compound  case  functional  remark  C_Q (e²qQ/h) of ⁶⁷Zn [MHz]  asymmetry ηQ of the quadrupole coupling tensor
amorphous InGaZnO4  Zn atom (bonded to 4 O; 3.55 Å from the defect) at an O vacancy holding one H (charge -1; as H on metal; the missing O was bonded to 2 Ga and 1 Zn; nearest metals In at 2.0 Å, In at 2.1 Å, In at 2.4 Å, Ga at 2.8 Å and Ga at 3.5 Å)  r2SCAN  such values missed their lab check; a learned potential made the glass; it may ionize in a larger cell; metals trap two of the electrons, and in HSE06 such forms are almost never as stable as charge +1  24.6  0.77